Simulation summary

1. clean (111) facet of Cu, tricarbonyl(trimethylenemethane)ruthenium adsorbed on a full inhibitor layer of iodoethane (bound by EtI → C2H5* + I*; 2.7 per nm²), 1.48 nm² cell, gas at 10 Pa: transition-state theory on r2SCAN+rVV10 (remark: not checked against measurements; with estimated vibrations) log10 of the equilibrium site occupancy (fraction of sites) by the intact molecule at 250 °C, neglecting reactions -10.0
2. bare Ru(0001), tricarbonyl(2,3-dimethylbutadiene)ruthenium adsorbed on a full inhibitor layer of pyridine (bound by pyridine → pyridine*; 2.5 per nm²), 1.57 nm² cell, gas at 10 Pa: transition-state theory on optB88-vdW//r2SCAN+rVV10 (remark: not checked against measurements; it binds more strongly between the inhibitors; with estimated vibrations) log10 of the equilibrium site occupancy (fraction of sites) by the intact molecule at 250 °C, neglecting reactions -7.4
3. amorphous Al2O3 with 7.2 OH per nm², MoO2Cl2 adsorbed on a full inhibitor layer of 1-octanethiol (bound by OctSH + OH* → C8H17S* + H2O; 4.5 per nm²), less one molecule per cell,, 1.11 nm² cell, gas at 10 Pa: transition-state theory on rev-vdW-DF2//r2SCAN+rVV10 (remark: not checked against measurements; one patch of a glass that a learned potential made; the slab has a lower form; with estimated vibrations) log10 of the equilibrium site occupancy (fraction of sites) by the intact molecule at 400 °C, neglecting reactions -8.9
4. amorphous Si₃N₄ with 4.3×10¹⁴ cm⁻² NH₂ and 4.3×10¹⁴ cm⁻² NH, tris(dimethylamino)(methyl)silane adsorbed, 1.16 nm² cell, gas at 10 Pa: transition-state theory on optB88-vdW//r2SCAN+rVV10 (remark: not checked against measurements; one patch of a glass that a learned potential made; the slab has a lower form) log10 of the equilibrium site occupancy (fraction of sites) by the intact molecule at 250 °C, neglecting reactions -6.1
5. TiN(111) capped with a complete F layer in place of the next N layer, bis(cyclopentadienyl)ruthenium adsorbed, 0.93 nm² cell, gas at 10 Pa: transition-state theory on optB88-vdW//r2SCAN+rVV10 (remark: not checked against measurements) log10 of the equilibrium site occupancy (fraction of sites) by the intact molecule at 250 °C, neglecting reactions -7.3
6. amorphous SiO2 with 4.1 OH per nm², MoO2Cl2 adsorbed on a full inhibitor layer of CF3COOH (bound by CF3COOH + OH* → C2O2F3* + H2O; 3.4 per nm²), 1.45 nm² cell, gas at 10 Pa: transition-state theory on r2SCAN+rVV10 (remark: not checked against measurements; one patch of a glass that a learned potential made; the slab has a lower form; with estimated vibrations) log10 of the equilibrium site occupancy (fraction of sites) by the intact molecule at 400 °C, neglecting reactions -9.4
7. bare W(110), Mo(CO)6 adsorbed on a full inhibitor layer of aniline (bound by aniline → C6H6N* + ½ H2; 2.0 per nm²), less one molecule per cell,, 1.48 nm² cell, gas at 10 Pa: transition-state theory on optB88-vdW//r2SCAN+rVV10 (remark: not checked against measurements; the adsorbed molecule has taken so much charge that it has all but reacted; with estimated vibrations) log10 of the equilibrium site occupancy (fraction of sites) by the intact molecule at 250 °C, neglecting reactions 0.0
8. clean (111) facet of Pt, MoCl5 adsorbed on a full inhibitor layer of bis(dimethylamino)dimethylsilane (bound by SiMe2(NMe2)2 → SiC6H17N2* + ½ H2; 1.2 per nm²), 1.67 nm² cell, gas at 10 Pa: transition-state theory on rev-vdW-DF2//r2SCAN+rVV10 (remark: not checked against measurements; its electronic state is in doubt; with estimated vibrations) log10 of the equilibrium site occupancy (fraction of sites) by the intact molecule at 400 °C, neglecting reactions 0.0
9. amorphous HfO₂ with 6.7×10¹⁴ OH/cm², trimethoxy(propyl)silane adsorbed, 1.19 nm² cell, gas at 10 Pa: transition-state theory on rev-vdW-DF2//r2SCAN+rVV10 (remark: not checked against measurements; one patch of a glass that a learned potential made) log10 of the equilibrium site occupancy (fraction of sites) by the intact molecule at 250 °C, neglecting reactions -6.0
10. clean (110) facet of Mo, Mo(CO)6 adsorbed on a full inhibitor layer of CF3COOH (bound by CF3COOH → C2OF3* + O* + ½ H2; 3.9 per nm²), less one molecule per cell,, 1.54 nm² cell, gas at 10 Pa: transition-state theory on r2SCAN+rVV10 (remark: not checked against measurements; with estimated vibrations) log10 of the equilibrium site occupancy (fraction of sites) by the intact molecule at 250 °C, neglecting reactions -5.3
11. hydroxylated ZrO₂(1̄11) in the monoclinic phase, with 4.5 bridging OH/nm², bis(ethylcyclopentadienyl)ruthenium adsorbed on a full inhibitor layer of trimethoxy(propyl)silane (bound by Si(nPr)(OMe)3 + H* → SiC5H13O2* + CH4O; 2.3 per nm²), less one molecule per cell,, 1.33 nm² cell, gas at 10 Pa: transition-state theory on HSE06-D3(BJ)//r2SCAN+rVV10 (remark: not checked against measurements; with estimated vibrations) log10 of the equilibrium site occupancy (fraction of sites) by the intact molecule at 250 °C, neglecting reactions -2.0
12. Si0.5Ge0.5(100), with OH on each dimer's Si and H on its Ge, on alternate sides of the row, butanethiol adsorbed, 1.22 nm² cell, gas at 10 Pa: transition-state theory on r2SCAN+rVV10 (remark: not checked against measurements; one random arrangement of the alloy) log10 of the equilibrium site occupancy (fraction of sites) by the intact molecule at 250 °C, neglecting reactions -7.4
13. amorphous MoO3 with 4.1 OH per nm² (a model of molybdenum's native oxide), trichloro(cyclopentadienyl)hafnium adsorbed, 1.46 nm² cell, gas at 10 Pa: transition-state theory on r2SCAN+rVV10 (remark: not checked against measurements; one patch of a glass that a learned potential made) log10 of the equilibrium site occupancy (fraction of sites) by the intact molecule at 250 °C, neglecting reactions -4.3
14. hexagonal La₂O₃(0001) surface with a hydroxyl density of 10.0 OH/nm², HfCl4 adsorbed, 1.20 nm² cell, gas at 10 Pa: transition-state theory on HSE06-D3(BJ)//r2SCAN+rVV10 (remark: not checked against measurements; includes a rearrangement of the surface; the slab has a lower form; the surface has many forms, and lower ones may exist) log10 of the equilibrium site occupancy (fraction of sites) by the intact molecule at 250 °C, neglecting reactions 0.0
15. amorphous TiO₂ with 4.1×10¹⁴ OH/cm², H2O adsorbed on a full inhibitor layer of trimethoxy(propyl)silane (bound by Si(nPr)(OMe)3 + H* → SiC5H13O2* + CH4O; 2.0 per nm²), 1.46 nm² cell, gas at 10 Pa: transition-state theory on optB88-vdW//r2SCAN+rVV10 (remark: r2SCAN+rVV10 missed its lab check on layers' densities and losses; one patch of a glass that a learned potential made; the reference surface relaxed to a lower form) log10 of the equilibrium site occupancy (fraction of sites) by the intact molecule at 250 °C, neglecting reactions -4.5
16. bare NiSi(010), in the setting Pnma, whose b is the shortest axis, HfCl4 adsorbed on a full inhibitor layer of butanethiol (bound by BuSH → C4H9S* + H*; 4.4 per nm²), 1.13 nm² cell, gas at 10 Pa: transition-state theory on r2SCAN+rVV10 (remark: not checked against measurements; the slab has a lower form; with estimated vibrations) log10 of the equilibrium site occupancy (fraction of sites) by the intact molecule at 250 °C, neglecting reactions -7.5
17. NH₂/OH/NH-terminated amorphous Si₂N₂O (1.7, 3.4 and 3.4 groups/nm², respectively), PCl3 adsorbed, 1.18 nm² cell, gas at 10 Pa: transition-state theory on r2SCAN+rVV10 (remark: not checked against measurements; one patch of a glass that a learned potential made; the slab has a lower form) log10 of the equilibrium site occupancy (fraction of sites) by the intact molecule at 250 °C, neglecting reactions -7.7
18. Cu₂O(100) with 5.6 bridging OH/nm² (model of native copper oxide), bis(ethylcyclopentadienyl)ruthenium adsorbed on a full inhibitor layer of aniline (bound by aniline + OH* → C6H6N* + H2O; 4.2 per nm²), less one molecule per cell,, 1.43 nm² cell, gas at 10 Pa: transition-state theory on optB88-vdW//r2SCAN+rVV10 (remark: not checked against measurements; with estimated vibrations) log10 of the equilibrium site occupancy (fraction of sites) by the intact molecule at 250 °C, neglecting reactions -5.6